Computed values

orthorhombic LaPd5Ga2 (Immm) / DFT (r2SCAN) / ⟨V_Bader⟩(La) 21.8 Å3 / ⟨V_Bader⟩(Pd) 18.7 Å3 / ⟨V_Bader⟩(Ga) 13.2 Å3